Computed values

With r2SCAN + Boltzmann transport, we obtain for YIr2Si2 (I4/mmm) (remark: this method missed its lab check) an EMFP at 295 K, ∥ a (ρλ product / phonon-limited resistivity) of 8.38 nm, an electron mean free path λ along c at 295 K, from the ρλ product and the phonon-limited resistivity of 10.8 nm, a current-weighted electron MFP along a at 295 K of 10.2 nm and a current-weighted electron mean free path along the c axis at 295 K of 11.8 nm.